- (100) ZrO2 surface (P42/nmc), d_slab = 10.7 Å: DFT (PBE) (remark: doubtful: it includes the strain energy of another functional's geometry) surface energy 0.95 J/m² [measured: ZrO2 (tetragonal, P42/nmc): mean surface energy = 0.9 J/m² (powder, nanostructure, surface enthalpy, nanocrystalline, area from XRD crystallite size, oxide melt solution calorimetry)]
- In5P3Sb2 (Imm2): PET-OMAD-S (machine-learned potential) shear modulus (Hill average) 24.03 GPa, Young's modulus (Hill average) 62.59 GPa, Poisson's ratio (Hill average) 0.302, Vickers hardness (empirical estimate) 3.629 GPa, longitudinal speed of sound in a polycrystal 4.010 km/s, transverse speed of sound in a polycrystal 2.135 km/s
- NbSiAs (P4/nmm), neutral Nb vacancy, 24-atom cell: DFT (PBEsol) mean outward shift of the defect site's first shell of neighbours -0.034 Å, largest shift of a host atom 0.076 Å
- YLu (R-3m): DFT (PBE) density of states within about 0.2 eV of the Fermi level 1.409 states/eV per atom